Calculated properties

DFT-r2SCAN predicts that a (100) slab of kononovite (NaMg(SO4)F) (outermost layer O, subsurface O and NaMgSF) has an outer atoms move out from slab middle (O) of 0.03 Å.
r²SCAN with HSE06 band edges gives B vacancy in ZnTi(BO3)2 in P21/c a transition level above valence band (0/-1) of 1.98 eV, a transition level below conduction band (0/-1) of 2.40 eV, a transition level above valence band (-1/-3) of 2.09 eV and a transition level below conduction band (-1/-3) of 2.29 eV.